{"formula": "zinc-blende MnSe", "sg": "F-43m", "xc": "r2SCAN meta-GGA", "electron effective mass for density of states calculations [mₑ]": 1.24, "lightest principal electron mass [mₑ]": 1.28, "largest principal value of the conduction-band effective mass tensor [mₑ]": 1.28, "splitting between the lowest and next conduction bands at the conduction band minimum [eV]": 0.57, "hole DOS mass [mₑ]": 9.27, "smallest principal effective mass of holes [mₑ]": 4.29}
{"formula": "WTl2O4", "sg": "P-3m1", "xc": "r²SCAN+rVV10", "electron effective mass for density of states calculations [mₑ]": 3.90, "lightest principal electron mass [mₑ]": 0.99, "largest principal value of the conduction-band effective mass tensor [mₑ]": 1.63, "splitting between the lowest and next conduction bands at the conduction band minimum [eV]": 0.47, "hole DOS mass [mₑ]": 6.17, "smallest principal effective mass of holes [mₑ]": 1.39}
{"formula": "CrFeBi2O6", "sg": "R3", "xc": "r2SCAN meta-GGA", "electron effective mass for density of states calculations [mₑ]": 10.53, "lightest principal electron mass [mₑ]": 6.99, "largest principal value of the conduction-band effective mass tensor [mₑ]": 8.68, "splitting between the lowest and next conduction bands at the conduction band minimum [eV]": 0.09, "hole DOS mass [mₑ]": 7.73, "smallest principal effective mass of holes [mₑ]": 2.35}
{"formula": "NiCdO2", "sg": "R-3m", "xc": "r²SCAN+U", "electron effective mass for density of states calculations [mₑ]": 0.22, "minimum energy separation to the next conduction band for states near the CBM [eV]": 2.26, "lightest principal electron mass [mₑ]": 0.22, "largest principal value of the conduction-band effective mass tensor [mₑ]": 0.24, "splitting between the lowest and next conduction bands at the conduction band minimum [eV]": 2.50, "hole DOS mass [mₑ]": 4.02}
{"formula": "Ag3TeI", "sg": "Pmmn", "xc": "r²SCAN+rVV10", "electron effective mass for density of states calculations [mₑ]": 0.17, "lightest principal electron mass [mₑ]": 0.15, "largest principal value of the conduction-band effective mass tensor [mₑ]": 0.21, "splitting between the lowest and next conduction bands at the conduction band minimum [eV]": 0.52, "hole DOS mass [mₑ]": 1.01, "smallest principal effective mass of holes [mₑ]": 0.22}
{"formula": "beta-ZrNI", "xc": "r²SCAN+rVV10", "electron effective mass for density of states calculations [mₑ]": 2.77, "lightest principal electron mass [mₑ]": 0.57, "splitting between the lowest and next conduction bands at the conduction band minimum [eV]": 1.28, "hole DOS mass [mₑ]": 1.57, "smallest principal effective mass of holes [mₑ]": 0.52, "hole effective mass in the heaviest direction [mₑ]": 3.11}
{"formula": "MnNaP", "sg": "P4/nmm", "xc": "r2SCAN meta-GGA", "electron effective mass for density of states calculations [mₑ]": 2.99, "lightest principal electron mass [mₑ]": 1.31, "largest principal value of the conduction-band effective mass tensor [mₑ]": 1.93, "splitting between the lowest and next conduction bands at the conduction band minimum [eV]": 0.00, "hole DOS mass [mₑ]": 2.88, "smallest principal effective mass of holes [mₑ]": 0.55}
{"formula": "Tl3SeI", "sg": "Cmcm", "xc": "r²SCAN+rVV10", "electron effective mass for density of states calculations [mₑ]": 0.51, "lightest principal electron mass [mₑ]": 0.24, "largest principal value of the conduction-band effective mass tensor [mₑ]": 0.44, "splitting between the lowest and next conduction bands at the conduction band minimum [eV]": 1.03, "hole DOS mass [mₑ]": 0.43, "smallest principal effective mass of holes [mₑ]": 0.12}
{"formula": "Ga2MgTe2S2", "sg": "R-3m", "xc": "r²SCAN+rVV10", "electron effective mass for density of states calculations [mₑ]": 1.38, "lightest principal electron mass [mₑ]": 0.27, "largest principal value of the conduction-band effective mass tensor [mₑ]": 0.76, "splitting between the lowest and next conduction bands at the conduction band minimum [eV]": 0.70, "hole DOS mass [mₑ]": 1.41, "smallest principal effective mass of holes [mₑ]": 0.54}
{"formula": "CaP2Br2", "sg": "P21", "xc": "r²SCAN+rVV10", "electron effective mass for density of states calculations [mₑ]": 0.73, "lightest principal electron mass [mₑ]": 0.21, "largest principal value of the conduction-band effective mass tensor [mₑ]": 9.92, "splitting between the lowest and next conduction bands at the conduction band minimum [eV]": 0.18, "hole DOS mass [mₑ]": 1.43, "smallest principal effective mass of holes [mₑ]": 0.18}
{"formula": "CsZn4P3", "sg": "P4/mmm", "xc": "r2SCAN meta-GGA", "electron effective mass for density of states calculations [mₑ]": 0.60, "lightest principal electron mass [mₑ]": 0.17, "largest principal value of the conduction-band effective mass tensor [mₑ]": 28.06, "splitting between the lowest and next conduction bands at the conduction band minimum [eV]": 1.17, "hole DOS mass [mₑ]": 1.84, "smallest principal effective mass of holes [mₑ]": 0.46}
{"formula": "CuLi4Cl3", "sg": "Pm-3m", "xc": "r²SCAN+rVV10", "electron effective mass for density of states calculations [mₑ]": 2.47, "lightest principal electron mass [mₑ]": 0.49, "largest principal value of the conduction-band effective mass tensor [mₑ]": 0.49, "splitting between the lowest and next conduction bands at the conduction band minimum [eV]": 1.44, "hole DOS mass [mₑ]": 2.24, "smallest principal effective mass of holes [mₑ]": 0.99}
{"formula": "Ag2BrCl", "sg": "R-3m", "xc": "r2SCAN meta-GGA", "electron effective mass for density of states calculations [mₑ]": 0.25, "lightest principal electron mass [mₑ]": 0.25, "largest principal value of the conduction-band effective mass tensor [mₑ]": 0.25, "splitting between the lowest and next conduction bands at the conduction band minimum [eV]": 3.07, "hole DOS mass [mₑ]": 3.30, "smallest principal effective mass of holes [mₑ]": 0.65}
{"formula": "Ge2TeI2", "sg": "R-3m", "xc": "r2SCAN meta-GGA", "electron effective mass for density of states calculations [mₑ]": 2.09, "lightest principal electron mass [mₑ]": 0.43, "largest principal value of the conduction-band effective mass tensor [mₑ]": 3.23, "splitting between the lowest and next conduction bands at the conduction band minimum [eV]": 0.00, "hole DOS mass [mₑ]": 0.39, "smallest principal effective mass of holes [mₑ]": 0.28}
{"formula": "CrAuTeSe", "sg": "R3m", "xc": "r²SCAN+rVV10", "electron effective mass for density of states calculations [mₑ]": 2.26, "lightest principal electron mass [mₑ]": 0.69, "largest principal value of the conduction-band effective mass tensor [mₑ]": 0.71, "splitting between the lowest and next conduction bands at the conduction band minimum [eV]": 0.98, "hole DOS mass [mₑ]": 0.67, "smallest principal effective mass of holes [mₑ]": 0.37}
{"formula": "AsSI", "sg": "P21/c", "xc": "r²SCAN+rVV10", "electron effective mass for density of states calculations [mₑ]": 1.58, "lightest principal electron mass [mₑ]": 0.99, "largest principal value of the conduction-band effective mass tensor [mₑ]": 3.39, "splitting between the lowest and next conduction bands at the conduction band minimum [eV]": 0.29, "hole DOS mass [mₑ]": 2.94, "smallest principal effective mass of holes [mₑ]": 1.17}